Simulation summary

crystal; space group; theory; remark; result
Y2MnO2Se2; P-4m2; r2SCAN; -; "mean Bader basin volume (Y) 13.6 Å³; mean Bader basin volume (Mn) 14.7 Å³; mean Bader basin volume (O) 12.7 Å³; mean Bader basin volume (Se) 32.9 Å³"
copper gold silicide (Cu2AuSi); Pnma; r2SCAN; -; states at Fermi level with spin-orbit coupling 0.35 per eV per atom
CsKWS4; P21/m; r2SCAN+rVV10; -; "quadrupole coupling size (K) 1.91 MHz; highest NQR line (K) 1.09 MHz; field gradient Vzz (W) -2.46 ×10²¹ V/m²; field gradient's asymmetry (W) 0.51"
intermetallic CaCoGa4; Pmma; r2SCAN; -; states at the Fermi level 0.26 per eV per atom
SrNi2Ge2; I4/mmm; r2SCAN; -; "wavelength (dip in reflectance) 650 nm; reflectance (dip in reflectance) 37 %"
VRh3Zn2; P4/mmm; r2SCAN; -; "interband ε2 (3 eV) 19; interband ε2 (5 eV) 6.7"
calcium lanthanum gold silicide (CaLaAuSi3); Fmmm; r2SCAN; -; "electrons per atom (filled shells, La 5d) 2.3; band centre from the Fermi level (filled shells, La 5d) -2.47 eV; electrons per atom (filled shells, La 4f) 0.1; band centre from the Fermi level (filled shells, La 4f) -2.41 eV; electrons per atom (filled shells, Au 5d) 9.5; band centre from the Fermi level (filled shells, Au 5d) -5.75 eV"
intermetallic Sr2YPt9; R-3m; r2SCAN; -; states at the Fermi level 0.61 per eV per atom
C11H11F3O4; C2; r2SCAN+rVV10 shifted to the HSE06 gap; -; "onset of direct absorption at 1 per μm 4.97 eV; computed onset above band gap 0.00 eV; onset of direct absorption at 10 per μm 4.98 eV; direct absorption at 589 nm 0.00 per μm; efficiency of an ideal solar cell 0.5 μm thick by direct absorption 0.0 %"
Pt2AuZn4; Cmmm; r2SCAN; -; "reflectance (450 nm) 50 %; reflectance (550 nm) 61 %; reflectance (633 nm) 63 %; reflectance (650 nm) 63 %"
CuFeF5; P-1; r2SCAN+U; -; "elastic constant (C24) -4.2 GPa; elastic constant (C25) -1.8 GPa; elastic constant (C26) -15.4 GPa; elastic constant (C34) -6.2 GPa; elastic constant (C35) -27.0 GPa; elastic constant (C36) -2.3 GPa"
zirconium rhodium gallium germanide (Zr3RhGa3Ge2); P-62m; r2SCAN; -; "interband ε2 (3 eV) 20; interband ε2 (5 eV) 13"
intermetallic LaYSc2; Cmmm; r2SCAN; -; "interband ε2 (0.5 eV) 86; interband ε2 (0.75 eV) 56; interband ε2 (1 eV) 38; interband ε2 (1.25 eV) 32; interband ε2 (1.5 eV) 27; interband ε2 (2 eV) 18"
holmium nickel indium germanide (Ho4Ni2InGe4); C2/m; r2SCAN; -; "mean Bader charge (Ho) 1.50 e; mean Bader charge (Ni) -0.57 e; mean Bader charge (In) -0.51 e; mean Bader charge (Ge) -1.09 e"
scandium iron nickel phosphide (ScFeNiP2); I-4m2; r2SCAN; -; "nearest neighbours (Fe–P) 2.22 Å; nearest neighbours (Ni–P) 2.22 Å; nearest neighbours (Sc–P) 2.88 Å"
calcium cobalt arsenide (Ca2Co3As4); P-4m2; r2SCAN; -; "mean Bader charge (Ca) 1.41 e; mean Bader charge (Co) -0.03 e; mean Bader charge (As) -0.68 e"
sodium cobalt titanium fluoride (Na2CoTiF8); Cmmm; HSE06; -; computed least direct gap 3.33 eV
nickel indium zirconium telluride (NiInZrTe3); P21/m; r2SCAN+rVV10; -; "nearest neighbours (Ni–Te) 2.54 Å; nearest neighbours (Zr–Te) 2.82 Å; nearest neighbours (In–Te) 3.20 Å"
W2RhPt5; Amm2; r2SCAN; -; "permittivity at 633 nm (ε1) 5.8; permittivity at 633 nm (ε2) 36"
rubidium lead copper fluoride (Rb2PbCuF6); I4/m; HSE06; -; "computed least direct gap 3.81 eV; computed band gap with spin-orbit coupling 3.77 eV"
SrMn(SO4)2; R-3; r2SCAN+U; -; "hole mass (in the ab plane) 3.0 m_e; hole mass (along c) 26 m_e"
Ag2PbMnF8; P2/m; HSE06; -; computed band gap 2.2 eV
rubidium iron osmium oxide (RbFeOsO6); P312; r2SCAN+U; -; "electrons per atom (filled shells, O 2p) 4.8; band centre from the valence band top (filled shells, O 2p) -2.81 eV"
ScZrCSe; P63mc; r2SCAN; metallic, and in good metals electrons carry most of the heat; "bulk over shear modulus 1.37; longitudinal sound speed 6.95 km/s; transverse sound speed 4.23 km/s; mean sound speed 4.67 km/s; Debye temperature 547 K; minimum lattice thermal conductivity 1.3 W/(m K)"